DFT results

Q: What does r2SCAN give for an In atom (with a share of the trapped electrons; neighbours O at 2.10, 2.24, 2.25 and 2.33 Å; nearest metal Zn at 2.58 Å; 2.61 Å from the defect) at interstitial H (charge -1; as a hydroxyl; nearest metals In at 2.5 Å, In at 2.6 Å, In at 2.6 Å, Ga at 2.7 Å and Zn at 3.0 Å) in amorphous InGaZnO_x (In/Ga/Zn molar ratio 5/1/3) (remark: not checked against measurements; a learned potential made the glass; it may ionize in a larger cell; metals trap two of the electrons, and in HSE06 such forms are almost never as stable as charge +1; without the cell's charged background, about 0.2 eV higher per unit of positive charge; with the core hole its sign may differ)?
A: The initial-state In 1s core-level shift (CLS) from the mean In binding energy in the defect-free film is 0.30 eV and the ΔEB(In 1s, initial state) with respect to the same site in the defect-free cell is -0.03 eV.

Task: estimate the r2SCAN result for an In atom (bonded to 4 O; 3.87 Å from the defect) at an O vacancy with one H 2.4 Å away (charge -1; as H on metal; the missing O was bonded to 2 In and 2 Zn; the metals nearest to the vacant site are In at 1.8 Å, Zn at 2.2 Å, In at 2.4 Å, Zn at 2.4 Å and Zn at 3.5 Å) in amorphous oxide of In and Zn in the atomic ratio 1:2 (remark: not checked against measurements; a learned potential made the glass; it may ionize in a larger cell; metals trap two of the electrons, and in HSE06 such forms are almost never as stable as charge +1; without the cell's charged background, about 0.2 eV higher per unit of positive charge; with the core hole its sign may differ).
Answer: initial-state In 1s core-level shift (CLS) from the mean In binding energy in the defect-free film 0.44 eV and ΔEB(In 1s, initial state) with respect to the same site in the defect-free cell 0.00 eV

Task: estimate the r2SCAN result for an In atom (bonded to 6 O; 3.59 Å from the defect) at an O vacancy with one H 3.4 Å away (charge -1; as H on metal; the missing O was bonded to 1 Ga and 2 Zn; the metals nearest to the vacant site are Zn at 1.6 Å, Zn at 1.7 Å, Zn at 2.1 Å, Zn at 2.2 Å and Zn at 3.3 Å) in amorphous In-Ga-Zn oxide (In:Ga:Zn = 1:1:4) (remark: not checked against measurements; a learned potential made the glass; it may ionize in a larger cell; metals trap two of the electrons, and in HSE06 such forms are almost never as stable as charge +1; includes a lasting rearrangement of the glass; without the cell's charged background, about 0.2 eV higher per unit of positive charge; with the core hole its sign may differ).
Answer: initial-state In 1s core-level shift (CLS) from the mean In binding energy in the defect-free film -0.51 eV and ΔEB(In 1s, initial state) with respect to the same site in the defect-free cell 0.08 eV

Q: What does r2SCAN give for an In atom (bonded to 6 O; 3.19 Å from the defect) at interstitial H (charge +1; as a hydroxyl; nearest metals Zn at 2.5 Å, Zn at 2.5 Å, Zn at 2.6 Å, In at 2.7 Å and In at 3.2 Å) in amorphous In-Ga-Zn oxide (In:Ga:Zn = 2:1:3) (remark: not checked against measurements; a learned potential made the glass; includes a lasting rearrangement of the glass; without the cell's charged background, about 0.2 eV higher per unit of positive charge; with the core hole its sign may differ)?
A: The initial-state In 1s core-level shift (CLS) from the mean In binding energy in the defect-free film is 0.31 eV and the ΔEB(In 1s, initial state) with respect to the same site in the defect-free cell is 0.23 eV.

Task: estimate the r2SCAN result for an In atom (bonded to 5 O; 4.00 Å from the defect) at an O vacancy (charge +2; the missing O was bonded to 1 In, 1 Ga and 1 Zn; nearest metals In at 2.3 Å, Zn at 2.7 Å, Zn at 2.7 Å, Ga at 3.2 Å and Ga at 3.4 Å) in amorphous InGaZnO_x (In/Ga/Zn molar ratio 4/2/3) (remark: not checked against measurements; a learned potential made the glass; includes a lasting rearrangement of the glass; without the cell's charged background, about 0.2 eV higher per unit of positive charge; with the core hole its sign may differ).
Answer: initial-state In 1s core-level shift (CLS) from the mean In binding energy in the defect-free film -0.36 eV and ΔEB(In 1s, initial state) with respect to the same site in the defect-free cell -0.11 eV

Q: What does r2SCAN give for an In atom (bonded to 5 O; to 6 O without the defect; 2.37 Å from the defect) at an O vacancy (charge 0; the missing O was bonded to 2 In and 2 Ga; nearest metals Ga at 1.7 Å, Ga at 1.8 Å, In at 2.0 Å, In at 2.4 Å and In at 3.5 Å) in amorphous InGaZnO_x (In/Ga/Zn molar ratio 3/2/1) (remark: not checked against measurements; a learned potential made the glass; includes a lasting rearrangement of the glass; with the core hole its sign may differ)?
A: The initial-state In 1s core-level shift (CLS) from the mean In binding energy in the defect-free film is 0.48 eV and the ΔEB(In 1s, initial state) with respect to the same site in the defect-free cell is 0.41 eV.

Q: What does r2SCAN give for an In atom (bonded to 6 O; 3.90 Å from the defect) at interstitial H (charge -1; as H on metal; nearest metals Ga at 1.7 Å, In at 1.9 Å, Ga at 3.0 Å, In at 3.2 Å and In at 3.4 Å) in amorphous In-Ga oxide (In:Ga = 2:1) (remark: not checked against measurements; a learned potential made the glass; the structure isn't a minimum in HSE06; usually not the lowest form at this charge; without the cell's charged background, about 0.2 eV higher per unit of positive charge; with the core hole its sign may differ)?
A: The initial-state In 1s core-level shift (CLS) from the mean In binding energy in the defect-free film is -0.28 eV and the ΔEB(In 1s, initial state) with respect to the same site in the defect-free cell is -0.04 eV.

Task: estimate the r2SCAN result for an In atom (neighbours O at 2.12, 2.12, 2.14, 2.17, 2.27 and 2.33 Å; nearest metal In at 3.10 Å) in amorphous In2O3 (defect-free, quenched sample 5) (remark: not checked against measurements; a learned potential made the glass).
Answer: initial-state In 1s core-level shift (CLS) from the mean In binding energy in the defect-free film -0.13 eV

Q: What does r2SCAN give for an In atom (bonded to 6 O; 3.97 Å from the defect) at an O vacancy with one H 4.2 Å away (charge -1; as H on metal; the missing O was bonded to 2 In and 2 Ga; the metals nearest to the vacant site are In at 1.6 Å, Zn at 1.8 Å, Ga at 1.9 Å, Ga at 3.1 Å and Ga at 3.6 Å) in amorphous InGaZnO_x (In/Ga/Zn molar ratio 2/3/1) (remark: not checked against measurements; a learned potential made the glass; it may ionize in a larger cell; metals trap two of the electrons, and in HSE06 such forms are almost never as stable as charge +1; without the cell's charged background, about 0.2 eV higher per unit of positive charge; with the core hole its sign may differ)?
A: The initial-state In 1s core-level shift (CLS) from the mean In binding energy in the defect-free film is -0.17 eV and the ΔEB(In 1s, initial state) with respect to the same site in the defect-free cell is -0.08 eV.

Task: estimate the r2SCAN result for an In atom (bonded to 6 O; 2.74 Å from the defect) at interstitial H (charge +1; as a hydroxyl; nearest metals Zn at 2.4 Å, Zn at 2.6 Å, In at 2.7 Å, In at 2.9 Å and In at 2.9 Å) in amorphous In-Zn oxide (In:Zn = 2:1) (remark: not checked against measurements; a learned potential made the glass; without the cell's charged background, about 0.2 eV higher per unit of positive charge; with the core hole its sign may differ).
Answer: initial-state In 1s core-level shift (CLS) from the mean In binding energy in the defect-free film -0.14 eV and ΔEB(In 1s, initial state) with respect to the same site in the defect-free cell 0.26 eV

Task: estimate the r2SCAN result for an In atom (bonded to 4 O; to 5 O without the defect; 2.22 Å from the defect) at an O vacancy holding one H (charge +1; as H on metal; the missing O was bonded to 1 In and 2 Ga; nearest metals Ga at 1.7 Å, In at 2.2 Å, Ga at 2.8 Å, Ga at 3.0 Å and Ga at 3.3 Å) in amorphous oxide of In and Ga in the atomic ratio 1:5 (remark: not checked against measurements; a learned potential made the glass; includes a lasting rearrangement of the glass; without the cell's charged background, about 0.2 eV higher per unit of positive charge; with the core hole its sign may differ).
Answer: initial-state In 1s core-level shift (CLS) from the mean In binding energy in the defect-free film 0.49 eV and ΔEB(In 1s, initial state) with respect to the same site in the defect-free cell 0.24 eV

Q: What does r2SCAN give for an In atom (bonded to 6 O; 3.42 Å from the defect) at an O vacancy (charge +2; the missing O was bonded to 1 In, 1 Ga and 1 Zn; nearest metals In at 2.1 Å, Ga at 2.1 Å, Zn at 2.4 Å, In at 3.2 Å and Ga at 3.3 Å) in amorphous InGaZnO_x (In/Ga/Zn molar ratio 3/1/1) (remark: not checked against measurements; a learned potential made the glass; without the cell's charged background, about 0.2 eV higher per unit of positive charge; with the core hole its sign may differ)?
A: The initial-state In 1s core-level shift (CLS) from the mean In binding energy in the defect-free film is 0.34 eV and the ΔEB(In 1s, initial state) with respect to the same site in the defect-free cell is 0.05 eV.